LDA gives ordered Ge0.25Si0.75O2 (space group C2) a V/N of 12.2 Å³/atom. MACE-MPA-0 (machine-learned potential) gives CdLu2S4 thiospinel (under biaxial strain of -0.8% in the (001) plane) an energy relative to the unstrained structure of 0.714 meV/atom and an average of the two in-plane principal stresses (tension taken as positive) of -0.577 GPa. r²SCAN predicts that Fe2Ni2PdPt3 (space group Pmm2) (-2.4% [001] uniaxial strain) has a magnetization M of 1.24 μ_B/atom. PET-MAD-S 1.6 (machine-learned potential) gives MoN2Nb (space group Cm) (under biaxial strain of -1% in the (001) plane) a V/N of 10.3 Å³/atom. PBE+D3(BJ) predicts that ReSSe (space group R3m) has a D(E) averaged from about 0.2 eV below to about 0.2 eV above EF of 0.688 states/eV per atom, a mean Fermi velocity ⟨vF⟩ of 3.535 10⁵ m/s, a shear modulus (VRH average) of 33.65 GPa, an isotropic Young's modulus in the Voigt–Reuss–Hill (VRH) scheme of 84.43 GPa, a C11 of 150.3 GPa and a C12 of 9.31 GPa. PBE+D3(BJ) predicts that ordered SnS1.25Se0.75 (space group P3m1) has a mass density of 5.384 g/cm³, a nearest-neighbor distance averaged over all atoms of 2.703 Å, a lattice parameter a of 3.698 Å, a c-axis lattice parameter of 22.71 Å and a mean bond length between the Sn site and its 6 nearest neighbours of 2.709 Å. r²SCAN gives C4Hf3Nb3 (space group P3m1) (external pressure of 4 GPa) a D(E) averaged from about 0.2 eV below to about 0.2 eV above EF of 0.562 states/eV per atom. SevenNet-l3i5 (machine-learned potential) predicts that Bi2CaPb (space group P4/mmm) (+1% [100] uniaxial strain) has a V/N of 31.3 Å³/atom.